DFT results

According to r2SCAN meta-GGA, Ir₂NbRh (space group Cmcm, #63) (remark: doubtful: it includes the strain energy of another functional's geometry) has a formation energy of -0.65 eV per atom.